Calculated properties

F-43m BeTe(110) on P-4m2 AlGaAs2(100) [zincblende (110)], fit 3 was studied in r2SCAN+rVV10 (remark: this method missed its lab check), where its valence offset (film less substrate) equals -0.02 eV and its conduction offset (film less substrate) equals 0.64 eV.
GaSb(100) [F-43m]/ZnTe(100) [F-43m], fit 2 was studied in r2SCAN+rVV10 with HSE06 band edges, where its valence offset (film less substrate) equals 0.52 eV. In the lab, the interface of GaSb with ZnTe shows a valence band offset of 0.34 eV (GaSb's edge is the higher, (110) face, crystalline ZnTe on GaSb(110), photoemission).
Within r2SCAN+rVV10, Mg(0001) [P63/mmc]/Zr(0001) [P63/mmc] is found to have a work of separation of 2.26 J/m², a shortest distance across of 2.96 Å and a contact potential of -0.54 eV.
Within r2SCAN+rVV10, the 1L α-In2Se3 (tetrahedral In down)/HfSiS interface is found to have a unrelaxed work of separation of 0.292 J/m², a spacing of 3.121 Å, a work function of the contact of 4.711 eV and a change of vacuum level on adding the sheet of 1.280 eV.
Si3Ge(112) [P-4m2] [diamond structure (110)]/LiZnP(110) [F-43m] was studied in r2SCAN+rVV10 with HSE06 band edges, where its valence offset (film less substrate) equals 0.27 eV and its conduction offset (film less substrate) equals -0.76 eV.
Within HSE06, ZnSnP2(100) [I-42d]/ZnSe(100) [F-43m], fit 2 (remark: not checked against measurements) is found to have a valence offset (film less substrate) of 0.24 eV and a conduction offset (film less substrate) of -0.39 eV.
Within HSE06 with spin–orbit coupling, the GaSb/AlxGa1−xSb (x = 0.125) interface on GaSb(001) is found to have an electron barrier from the first layer into the second of 0.067 eV, a hole barrier from the first layer into the second of 0.060 eV, a calculated first layer's gap of 0.589 eV and a calculated second layer's gap of 0.716 eV.
Ni(001)/SrO(001) was studied in r2SCAN+rVV10, where its spacing equals 2.36 Å.